Formula, Space group, Theory, Result
La4SiO2, R-3m, r2SCAN+rVV10, V/N 23.8 A^3/atom
Cu2ZnGeTe3S, Cm, "Meep, on r2SCAN+rVV10", wire-grid polarizer extinction ratio at 365 nm 23.3 dB; transmittance of the wire-grid polariser at a wavelength of 365 nm 68 %
LuMgAg, P-62m, "Ziman's formula (on r2SCAN's electron-phonon coupling, with PBEsol's spin-orbit correction)", r2SCAN phonon-limited temperature coefficient of resistivity α at room temperature with any correction for spin-orbit coupling 0.347 % per K
InAl2N3, Cmc21, "r2SCAN, of the electrons alone, at long wavelengths", birefringence δ 0.048; refractive index n 2.248
InMoO4, Cmmm, r2SCAN+U, "phonon mean free path at 50% cumulative lattice thermal conductivity at room temperature (BTE, r2SCAN+U) 20.4 nm; four-phonon contribution to the total scattering rate of heat-carrying phonons at room temperature (BTE, r2SCAN+U) 9.1 %"
TaRu2 (001), I4/mmm, r2SCAN meta-GGA, electron work function 3.89 eV
ordered MgSiAs0.5P1.5, C2, r2SCANh, magnetic moment 0.00 Bohr magnetons per atom
chalcopyrite In0.5Ga0.5P (103), -, r2SCAN+rVV10, surface energy σ 1.10 J/m²